DFT results

The reaction O-H* + HfCp(NMe2)3 → O-Hf(C5H5)(NMe2)2* + HNMe2 (HfCp(NMe2)3 = (cyclopentadienyl)tris(dimethylamido)hafnium) on Cu2O(100) with 5.6 bridging OH per nm² (a model of copper's native oxide) (1.43 nm² cell) was studied in rev-vdW-DF2//r2SCAN+rVV10 (remark: r2SCAN+rVV10 missed its lab check on barriers), where its Ea from the adsorbed state equals 0.26 eV and its apparent activation energy relative to the separated reactants equals -0.70 eV.
The reaction RuO4 → RuO4* (in which the surface's Si-N bond parts) at a full inhibitor layer of butylamine (bound by BuNH2 → C4H11N*; 1.7 per nm²) on amorphous Si3N4 with 4.3×10¹⁴ cm⁻² NH2 and 4.3×10¹⁴ cm⁻² NH (1.16 nm² cell) was studied in HSE06-D3(BJ)//r2SCAN+rVV10 (remark: not checked against measurements; from a constrained structure, not a true saddle; its edge-sharing tetrahedra may be unusually reactive; one patch of a glass that a learned potential made; the adsorbed precursor is ionized, so this holds only at about one per cell; the slab has a lower form), where its Ea from the adsorbed state equals 3.64 eV.
Within RPBE//r2SCAN+rVV10, the etch step (*O)2Si(OH)2 + HF(g) + H2O(g) → (*O)2SiF(OH) + H2O(g) + H2O(g) (HF replacing OH, with H2O as the proton's relay) on OH-covered amorphous SiO2 (4.1 nm⁻²) (at a site where one Si atom starts bonded to O at 1.60, O at 1.63, O at 1.64, O at 1.64 Å, 1.45 nm² cell) (remark: r2SCAN+rVV10 missed its lab check on barriers; one patch of a glass that a learned potential made; one site of one small amorphous model; the surface is metastable, as it has a lower form) is found to have an intrinsic activation energy (relative to the adsorbed reactant) of 1.05 eV, an ETS relative to the separated reactants of 0.20 eV, a backward barrier from the adsorbed product state of 0.33 eV and an overall energy barrier, desorption included (largest energy rise from any state to any later state) of 1.05 eV.
The reaction C6H6 → C6H5* + H* (by C-H scission, with the H going to the surface's N) on TiN (100), bare (1.16 nm² cell) was studied in optB88-vdW//r2SCAN+rVV10 (remark: r2SCAN+rVV10 missed its lab check on barriers; its electronic state is in doubt), where its Ea from the adsorbed state equals 1.63 eV and its apparent activation energy relative to the separated reactants equals 0.86 eV.
The reaction [C6H5N]H* + Hf(NEtMe)4 → [C6H5N]Hf(NEtMe)3* + HNEtMe (Hf(NEtMe)4 = tetrakis(ethylmethylamido)hafnium) at a full inhibitor layer of aniline (bound by aniline + OH* → C6H6N* + H2O; 4.2 per nm²), less one molecule per cell, on amorphous HfO2 with 6.7×10¹⁴ OH/cm² (1.19 nm² cell) was studied in ωB97M-V//r2SCAN+rVV10 (remark: not checked against measurements; crowded by its periodic images; one patch of a glass that a learned potential made), where its Ea from the adsorbed state equals 1.22 eV.
Within ωB97M-V//r2SCAN+rVV10 with a CCSD(T) cluster correction, the reaction CH3* → CH2* + H* (decomposition of an adsorbed fragment; the group's H moves to a surface C atom that is two bonds from its site) at two neighbouring top atoms (C-CH3 and bare C) on otherwise H-covered 4H-SiC(000-1) (0.98 nm² cell) (remark: r2SCAN+rVV10 missed its lab check on barriers) is found to have a barrier height of 1.48 eV and an Ea,rev of 1.68 eV.
Within rev-vdW-DF2//r2SCAN+rVV10, the reaction Cl* + H* → HCl(g) (recombinative desorption) at neighbouring atoms of two dimers in one row (Si-Cl and Si-H) on otherwise H-covered Si (001)-2×1 surface with +3.0% in-plane lattice strain (2.51 nm² cell) (remark: r2SCAN+rVV10 missed its lab check on barriers) is found to have a barrier height of 2.73 eV, a backward barrier from the adsorbed products of -0.12 eV and an overall activation energy, largest rise from any state to a later one, with desorption included of 3.05 eV.
The reaction MoO2(acac)2 → C10H13MoO6* + H* (by C-H scission; MoO2(acac)2 = bis(acetylacetonato)dioxomolybdenum) on W(110) (clean surface) (1.48 nm² cell) was studied in rev-vdW-DF2//r2SCAN+rVV10 (remark: r2SCAN+rVV10 missed its lab check on barriers; other bonds change too; the adsorbed molecule has a nearly broken bond), where its Ea from the adsorbed state equals -0.10 eV.
The reaction SbH3(g) → SbH2* + H* (dissociative adsorption) at the two atoms of one dimer (bare Ge and bare Ge) on H-terminated Si(001)-(2×1) except at the reaction site (2.36 nm² cell) was studied in HSE06-D3(BJ)//r2SCAN+rVV10 with a ωB97M-V cluster correction (remark: r2SCAN+rVV10 missed its lab check on barriers), where its activation barrier from the adsorbed state equals 0.74 eV, its TS energy vs. separated reactants equals -0.15 eV and its Ea,rev equals 2.18 eV.
The reaction Mo(C6H6)* + H2 → Mo(H2)* + C6H6 (with the co-reactant's H-H bond parted) on amorphous Al2O3 with 7.2 OH per nm², carrying the product of Mo(C6H6)2 → Mo(C6H6)* + C6H6 (1.11 nm² cell) was studied in HSE06-D3(BJ)//r2SCAN+rVV10 (remark: not checked against measurements; a higher saddle may lie on the way; a lower path may exist; a spin crossing wasn't calculated; one patch of a glass that a learned potential made; the precursor's own reaction is doubtful; the products lie above the transition state; the slab has a lower form), where its Ea from the adsorbed state equals 0.79 eV and its apparent activation energy relative to the separated reactants equals 0.39 eV.
Within r2SCAN+rVV10, the ligand transfer F* + GaCl3 → Cl* + GaFCl2, which hands Cl to a top Ga atom (originally bonded to 3 F and 2 O) on fluorinated β-Ga2O3(010), θ(F) = 11.6 nm⁻² (1.37 nm² cell) (remark: this method missed its lab check on barriers; a higher saddle may lie on the way; a lower path may exist; the surface is metastable, as it has a lower form) is found to have an intrinsic activation energy (relative to the adsorbed reactant) of 0.76 eV, an ETS relative to the separated reactants of -1.24 eV and a backward barrier from the adsorbed product state of 0.30 eV.
The reaction RuCpEt(CO)2 → Ru(C5H5)Et(CO)* + CO (RuCpEt(CO)2 = dicarbonyl(cyclopentadienyl)(ethyl)ruthenium) on m-ZrO2(-111) hydroxylated with 4.5 bridging OH nm⁻² (1.33 nm² cell) was studied in ωB97M-V//r2SCAN+rVV10 (remark: r2SCAN+rVV10 missed its lab check on barriers), where its Ea from the adsorbed state equals 1.82 eV and its apparent activation energy relative to the separated reactants equals 0.86 eV.
Within rev-vdW-DF2 on r2SCAN+rVV10 geometries, the reaction Si-O + H2O → Si-OH + H-O of one molecule with one Si-O bond in amorphous phase of Y2Si2O7 (at one 1.57 Å bond picked for a low transition state, with the attacked Si bonded to 4 O, and the leaving O to 1 Si and 1 Y at an angle of 139° to the bond) (remark: barely checked against measurements; a learned potential made the glass; other bonds change too; probably about 0.2 eV too low, to judge by coupled cluster on molecules; the search is unsure in glasses with a metal; the highest of 2 saddles; includes the molecule's move from another atom, where it may react more easily; the attacked bond doesn't fully break; a higher saddle may lie on the way) is found to have an energy barrier relative to the most stable pre-reaction complex at the bond of 0.97 eV.
The reaction Si-O + H2O → Si-OH + H-O of one molecule with one Si-O bond in amorphous HfSiO4 (mean over 3 typical bonds) was studied in r2SCAN on r2SCAN+rVV10 geometries (remark: barely checked against measurements; a learned potential made the glass; probably about 0.2 eV too low, to judge by coupled cluster on molecules; the search is unsure in glasses with a metal; at some sites the attacked bond doesn't fully break; at some sites it includes the molecule's move from another atom, where it may react more easily), where its energy barrier relative to the most stable pre-reaction complex at the bond equals 1.88 eV.
The reaction H* + H* → H2(g) (recombinative desorption) at two neighbouring top atoms (Ge-H and Ge-H) on hydrogen-covered germanium (111) surface (1.25 nm² cell) was studied in rev-vdW-DF2//r2SCAN+rVV10 (remark: r2SCAN+rVV10 missed its lab check on barriers), where its barrier height equals 1.44 eV and its backward barrier from the adsorbed products equals 0.06 eV.
The reaction Si-O + H2O → Si-OH + H-O of one molecule with one Si-O bond in amorphous phase of ZrSiO4 (at one 1.64 Å bond picked for a low transition state, with the attacked Si bonded to 4 O, and the leaving O to 1 Si and 2 Zr at angles of 100° and 137° to the bond) was studied in rev-vdW-DF2 on r2SCAN+rVV10 geometries (remark: barely checked against measurements; a learned potential made the glass; other bonds change too; probably about 0.2 eV too low, to judge by coupled cluster on molecules; the search is unsure in glasses with a metal; the highest of 2 saddles; includes the molecule's move from another atom, where it may react more easily; the attacked bond doesn't fully break), where its energy barrier relative to the most stable pre-reaction complex at the bond equals 1.12 eV.